r2SCAN+rVV10 shifted to the HSE06 gap gives hexagonal PuHBr<sub>2</sub> [P6<sub>3</sub>/mmc, #194] a direct absorption onset at α = 1 μm⁻¹ of 3.15 eV, a calculated absorption onset energy minus bandgap of 0.00 eV, a direct absorption onset at α = 10 μm⁻¹ of 3.22 eV, an α at 589 nm (direct transitions only) of 0.00 per μm and a limiting efficiency of a 0.5-micrometre-thick solar cell based on the direct absorption spectrum of 2.5 %.

r2SCAN gives hexagonal Hf-Zr compound HfZr<sub>5</sub> [P6/mmm, #191] a calculated electronic band gap of 0.00 eV.